Calculated properties

Within ωB97M-V/SMD//B3LYP-D4, the intermediate in the aqueous cleavage of the Si-O bond of Si(OSiH3)2(NH2)-OSiH3 (a cluster model of silicon oxynitride) by OH⁻ (3 further explicit waters, etchant at 1 mol/L, associative path; at this point: adduct) is found to have a Si-O Wiberg bond order (bond to the leaving group) of 0.50, an intrinsic atomic orbital charge on the central Si of 1.81 e and an intrinsic atomic orbital charge on the leaving O of -1.02 e.
Within RPBE-D3//r2SCAN+rVV10, benzene adsorbed on bare Si(100), with buckled dimers (p(2×2)) (coverage 0.85 per nm², intact) (remark: the same calculation in r2SCAN+rVV10 missed its lab check) is found to have an adsorption energy (negative if bound) of -0.97 eV.